Computed values

ωB97M-V/SMD//B3LYP-D4 gives the third intermediate in the aqueous cleavage of the Hf-O bond of Hf(OH)3-OTi(OH)3 (a cluster model of doped or mixed HfO2) by H2O2 (keeping its O-O bond) (3 further explicit waters, etchant at 1 mol/L, a path on which the metal first binds the new group; at this point: with the bond whole and a new group other than water on the metal) a Hf–O(leaving group) Wiberg bond index of 0.42, a q_IAO(central Hf) of 1.70 e and a leaving O atom charge (IAO) of -0.81 e.